Simulation summary

Calculations on a Ge atom (in F3Ge; bonded to 3 F, and to O of the surface) of reacted GeF4 (split into F3GeHO (with OH from the slab, with no bond to the surface) and F (on Si)) on (101)-oriented α-cristobalite SiO2 with a single-silanol surface concentration of 4.9 × 10¹⁴ cm⁻² (coverage = 0.61/nm2) with HSE06 ΔSCF on r2SCAN+rVV10 geometries (remark: not checked against measurements; a 3p hole stands in for the 3d one; other products may be lower) yield a shift in Ge 3d5/2 core ionisation energy relative to germanium attached to 4 F in GeF4 gas of -1.84 eV.

With r2SCAN, we obtain for NiZnSb [F-43m] a lattice parameter a of 5.882 Å.

With r2SCAN+rVV10//rev-vdW-DF2, we obtain for HfBr4 in solid form (molecular crystal, space group Pa-3, 8 formula units per primitive cell, hypothetical packing copied from the Ti analogue) (remark: the same calculation in rev-vdW-DF2 missed its lab check on differences between like compounds; melting and decomposition are ignored; the real compound may be bridged, and far less volatile) a decadic logarithm of the saturation pressure p_sat in Pa at -50 °C of 0.0, a decadic logarithm of the saturation pressure p_sat in Pa at 0 °C of 2.5, a decadic logarithm of the saturation pressure p_sat in Pa at 25 °C of 3.4, a decadic logarithm of the saturation pressure p_sat in Pa at 50 °C of 4.2 and a sublimation temperature at 1 Torr vapor pressure of 264 K.

Calculations on a Ga atom (bonded to 4 O at 1.80 to 1.93 Å) (the lower in coupling of 2 such) in non-crystalline In–Ga–Zn oxide with [In]:[Ga]:[Zn] = 1:2:1 (quenched sample no. 3, free of defects) with HSE06 on r2SCAN geometries (remark: such values missed their lab check; a learned potential made the glass) yield a ⁷¹Ga quadrupole coupling constant (C_Q) of -23.2 MHz.

With rev-vdW-DF2//r2SCAN+rVV10, we obtain for the reaction [C2H3O2]* + Mo(MeCp)(CO)2(NO) → [C2H3O2]Mo(MeCp)(CO)(NO)* + CO (Mo(MeCp)(CO)2(NO) = dicarbonyl(methylcyclopentadienyl)(nitrosyl)molybdenum) at a full inhibitor layer of acetic acid (bound by AcOH → C2H3O2* + ½ H2; 7.4 per nm²) on W(110) (clean surface) (supercell area of 1.48 nm²) (remark: not checked against measurements; an unconfirmed saddle) an energy of the transition state with respect to the separated reactants of 1.38 eV and an E_TS − E_IS, with the adsorbed state as initial state (IS) of 1.81 eV.

Calculations on an O atom (bonded to 4 In; 3.91 Å from the defect) at interstitial H (charge +1; as a hydroxyl; nearest metals In at 2.6 Å, In at 2.6 Å, In at 2.9 Å, In at 3.0 Å and In at 3.2 Å) in amorphous In2O3 with LAK on r2SCAN geometries (remark: such values missed their lab check; a learned potential made the glass; the sign means little, as η is near 1) yield a C_Q (e²qQ/h) of ¹⁷O of -1.37 MHz.

Calculations on the 13 O atoms (those within 4 Å of the defect) at an O vacancy (charge +2; the missing O was bonded to 1 Ga and 2 Zn; nearest metals Zn at 2.0 Å, Ga at 2.1 Å, Zn at 2.3 Å, In at 3.5 Å and Ga at 3.6 Å) in non-crystalline In–Ga–Zn oxide with [In]:[Ga]:[Zn] = 4:2:3 with r2SCAN (remark: not checked against measurements; a learned potential made the glass; without the cell's charged background, about 0.2 eV higher per unit of positive charge) yield a mean initial-state ΔE_B(O 1s) relative to the same atoms with no defect of 0.34 eV.

With PBEsol, we obtain for Pca21-phase Hf0.5Zr0.5O2 doped with 12.5% La and 6.25% Si (cation-site basis) and containing 3.12% compensating O vacancies (O-site basis) (cell and ions relaxed to zero stress, single Hf13Zr13La4Si2O62 SQS cell, single-domain state, 1 along the long axis, 3 along P measured from the fluorite phase) (remark: not checked against measurements) a piezoelectric modulus e31 of -0.53 C/m2, a piezoelectric modulus e32 of -0.93 C/m2, a piezoelectric modulus e15 of 0.05 C/m2 and a piezoelectric modulus e24 of 0.53 C/m2.

Calculations on the surface reaction MoOCl4(ads) + AlH3(ads) → AlH3Cl(ads) + MoOCl3(ads) on Mo(110) with harmonic transition-state theory on rev-vdW-DF2 (remark: this method missed its lab check on barriers; a bond is so stretched that an adsorbate may be little more than its pieces; the barrier may be far too high, as the path may not begin at the reactant's lowest pose; only an estimate, as no saddle converged) yield a lg(k_rev/s⁻¹) at 300 °C, site-normalised, unit coverages of 1.4.

With r2SCAN + transition-state theory with a kT/h prefactor, we obtain for a Si dangling bond (backed by three Si, a model of the Pb1 centre) near the interface of SiO2 on (001)-oriented Si (0.6 Å into the Si from interface 2, total charge 0, reaction: Si-H + HF → Si-F + H2) (remark: one path at one site in one model; not checked against measurements) a log10(k_f/s⁻¹) with zero-point energy correction at 125 °C of -4.9 and a log10(k_f/s⁻¹) with zero-point energy correction at 400 °C of 2.6.

Calculations on phosphorus incorporated on the oxygen sublattice (P_O) in InGaZnO4 [P2/m] (cation-ordered structure, O site coordinated by 3 In + 1 Zn (mean distance 2.12 Å), total magnetic moment 1 μB for q = +6 and 0 μB for q = +5) with DD-r2SCAN (remark: it has rearranged away from the named sites; one charge is never the lowest (negative U); an unsure charge correction) yield a mass-weighted displacement ΔQ between charge states +6 and +5 of 4.13 amu^½ Å and a maximum ionic displacement between the +6 and +5 charge states of 0.34 Å.

With r2SCAN+rVV10, we obtain for copper (111) surface, bare before adsorption, with 6.1 × 10¹⁴ O atoms/cm² adsorbed (cell area 0.66 nm²) (remark: this method missed its lab check on level shifts) a surface work function of 6.45 eV and a work function change relative to the unmodified surface of 1.50 eV.

With binary-encounter-Bethe (BEB) theory on Hartree-Fock orbitals with an ωB97M-V threshold, we obtain for gaseous Ni(dmap) (name: (1-dimethylamino-2-propoxo)nickel) (remark: not checked against measurements; Hartree-Fock's electronic state may differ from DFT's) a total electron-impact ionization cross section Q_ion(8 eV) of 0.377 Å², a total electron-impact ionization cross section Q_ion(10 eV) of 0.872 Å², a total electron-impact ionization cross section Q_ion(12 eV) of 1.50 Å², a total electron-impact ionization cross section Q_ion(15 eV) of 2.81 Å², a total electron-impact ionization cross section Q_ion(20 eV) of 6.13 Å² and a total electron-impact ionization cross section Q_ion(30 eV) of 11.6 Å².

Calculations on a SiCl surface species on NiSi(010) with Ni and Si in the outermost layer (axis lengths b < a < c) with RPBE//rev-vdW-DF2 (remark: the same calculation in rev-vdW-DF2 missed its lab check) yield a formation energy (gas-phase references: SiH4, HCl, H2) of -1.42 eV.

Calculations on the decomposition of *CNH2 to *NH2 and *C over IrSi(011) with Si termination (axis convention b < a < c) with rev-vdW-DF2 (remark: this method missed its lab check) yield a reaction barrier measured from the adsorbed reactant of 1.30 eV.

Calculations on Ge on Al's site next to a vacancy of Al in alpha-Al2O3 [R-3c] (charge +1, spin 3/2, about C3 symmetry, nucleus: O with 4 Al at 1.86 to 2.04 Å, 2.28 Å from the atom with the most spin, mean of 3 alike) with HSE06 (remark: a state with opposed spins is lower; the ground state is unsure) yield an atomic p spin population ρ_p (PAW sphere) of 0.131 electrons.

Calculations on a full inhibitor layer of (dimethylamino)trimethylsilane (bound by SiMe3(NMe2) → SiC5H14N* + ½ H2) on bare Ru(0001) (1.57 nm² cell, 1.9 molecules per nm²) with RPBE//r2SCAN+rVV10 (remark: r2SCAN+rVV10 missed its lab check on layers' densities and losses) yield a mean reaction energy per molecule of 0.87 eV and a ΔE_r of re-attaching the weakest-held molecule of 1.10 eV.

Calculations on the gas-phase reaction GeMe3(NHEt) → GeMe3(NH2) + C2H4 with transition-state theory on CCSD(T)//PBE0-D3(BJ) (remark: not checked against measurements) yield a common logarithm of the unimolecular rate coefficient in the high-pressure limit (s⁻¹), 200 °C of -16.9, a common logarithm of the unimolecular rate coefficient in the high-pressure limit (s⁻¹), 300 °C of -11.6 and a common logarithm of the unimolecular rate coefficient in the high-pressure limit (s⁻¹), 400 °C of -7.9.

Calculations on the silylation channel of the gas-phase CuCl + Si2H6 reaction leading to Cu(SiH3) + SiH3Cl with ωB97M-V//ωB97X-D3(BJ) (remark: not checked against measurements) yield a reaction enthalpy ΔH_r (298 K) of -27.1 kJ/mol, a ΔG_rxn (100 °C, 1 bar) of -28.9 kJ/mol, a ΔG_rxn (200 °C, 1 bar) of -29.3 kJ/mol, a ΔG_rxn (300 °C, 1 bar) of -29.6 kJ/mol and a ΔG_rxn (400 °C, 1 bar) of -29.8 kJ/mol.

With HSE06, we obtain for the gold-fluorine pair (Au_Si–F_i) in Si (+1 charge state, S = 1/2, symmetry close to Cs) a total spin population on the Au atoms of 0.12 electrons, a total spin population on the F atoms of 0.01 electrons and a total spin population on the Si atoms of 0.87 electrons.

With scalar-relativistic CCSD(T), we obtain for an isolated pair of neutral V and Br atoms (lowest electronic state found, classical scattering by the repulsive part of the potential, by centre-of-mass energy) (remark: not checked against measurements; less sure, as one determinant describes the pair poorly) a transport cross section at 100 eV of 3.96 Å², a transport cross section at 300 eV of 2.42 Å² and a transport cross section at 1000 eV of 1.23 Å².

With detailed balance with unit sticking on RPBE//rev-vdW-DF2, we obtain for PH3 on Co/Si-terminated CoSi2(110) (remark: the same calculation in rev-vdW-DF2 missed its lab check on binding energies) a log10(k_des/s⁻¹) at 200 °C of 7.1, a log10(k_des/s⁻¹) at 300 °C of 8.5 and a log10(k_des/s⁻¹) at 400 °C of 9.5.

Calculations on iridium incorporated on the aluminum sublattice (Ir_Al) in CuAl2 [I4/mcm] with r2SCAN + defect scattering theory (remark: not checked against measurements) yield an orientationally averaged specific residual resistivity (dilute limit) of 13.3 μΩ cm per at.%, a residual resistivity increase per at.% of defects along [100], dilute limit of 14.2 μΩ cm per at.% and a residual resistivity increase per at.% of defects along [001], dilute limit of 11.6 μΩ cm per at.%.

With r2SCAN, we obtain for 3C-SiC (F-43m) with Ge on 1.56% of the Si sites (7.6×10²⁰ cm⁻³) (periodic array of neutral dopants, at the undoped r2SCAN lattice, no spin-orbit coupling) (remark: not checked against measurements) a calculated host E_g without dopants of 1.720 eV and an energy separation of filled and empty bands in the doped crystal at the calculated k-points of 1.724 eV.

With PBE0-D3(BJ)//ωB97X-D3(BJ), we obtain for F atom loss from gaseous CoF2 to form CoF (remark: not checked against measurements; a ground state's spin is unsure) a ΔE_diss(0 K) of 5.29 eV.

With rev-vdW-DF2, we obtain for Ni(CO)2 on Al/Ni-terminated NiAl(110) a shortest Ni(adsorbate)–Ni(surface) bond length of 2.33 Å, a smallest bond length between Ni of the adsorbate and Al of the surface of 2.55 Å, a smallest bond length between C of the adsorbate and Ni of the surface of 1.96 Å, a longest intra-adsorbate Ni-C bond length of 1.85 Å and a longest intra-adsorbate C-O bond length of 1.17 Å.

With r2SCAN on r2SCAN+rVV10 geometries, we obtain for a free-standing (010) film of 3 cation layers cut from brookite (Pbca) TiO2 (indexed on a 9.2 × 5.4 × 5.1 Å cell, bare) (remark: not checked against measurements; these methods wrongly put other TiO2 phases below rutile) an energy relative to bulk rutile (P42/mnm) of 473.8 meV per cation and an excess energy of the underlying bulk polymorph over bulk rutile (P42/mnm) of -28.7 meV per cation.

With HSE06, we obtain for BaSi [Cmcm] (structure optimized with r2SCAN, axes chosen so that b > a > c) a resistivity–mean free path product for transport along a, constant-λ approximation of 116 ×10⁻¹⁶ Ω m², a product of bulk resistivity and electron mean free path for current along b, with constant mean free path of 169 ×10⁻¹⁶ Ω m², a resistivity–mean free path product for transport along c, constant-λ approximation of 48.9 ×10⁻¹⁶ Ω m² and a resistivity times electron mean free path (same λ for all states, from the directional mean of the conductivity) of 85.8 ×10⁻¹⁶ Ω m².

With r2SCAN, we obtain for a titanium interstitial (Ti_i) in hexagonal La2O3 [P-3m1] (remark: this charge state isn't settled) a titanium Bader net charge at a total defect charge of +4 of 2.22 e, a titanium Bader net charge at a total defect charge of +2 of 1.61 e, a titanium Bader net charge at a total defect charge of +1 of 1.25 e, a titanium Bader net charge at a total defect charge of -1 of 1.25 e and a titanium Bader net charge at a total defect charge of -2 of 1.18 e.

Calculations on one CO2 molecule in a-Si4O5N2 (bottleneck of a single cell, ring of 7 Si + 3 N + 4 O, center 2.2 Å from nearest unperturbed host atom, min. contact O–O 2.42 Å) with PBE0-D3(BJ) on r2SCAN+rVV10 geometries (remark: not checked against measurements; a learned potential made the glass; for the intact gas, which may also react with the glass) yield a permeation barrier (highest point on the lowest-barrier path through the glass, relative to the free gas) of 2.64 eV and an E_TS − E_min for diffusion (TS: highest point of the easiest path through the glass, min: lowest-energy site) of 2.98 eV.

Calculations on V_O in amorphous In-Ga-Zn-O (In:Ga:Zn = 1:3:2 at. ratio) (S8 (168-atom structural model)) with r2SCAN (remark: a learned potential made the glass; not checked against measurements) yield an average energy across every O site after local relaxation only, relative to the most stable form found, +2 charge state of 1.78 eV and a σ(E) across all O sites, charge state +2, local relaxation only of 0.78 eV.

With harmonic transition-state theory on r2SCAN+rVV10//rev-vdW-DF2, we obtain for the elementary step Rh(CH2CHCH2)3* + H* → Rh(CH2CHCH2)2* + CH3CHCH2* on Rh(111) (remark: the same calculation in rev-vdW-DF2 missed its lab check on barriers; only an estimate, as no saddle converged; the slab's lower magnetic state isn't used) a log10 of the forward rate coefficient in s⁻¹ per surface site at 200 °C, for unit coverages of the reactants of 7.6, a log10 of the forward rate coefficient in s⁻¹ per surface site at 300 °C, for unit coverages of the reactants of 8.4, a log10 of the forward rate coefficient in s⁻¹ per surface site at 400 °C, for unit coverages of the reactants of 9.1 and a lg(k_rev/s⁻¹) at 300 °C, site-normalised, unit coverages of -12.1.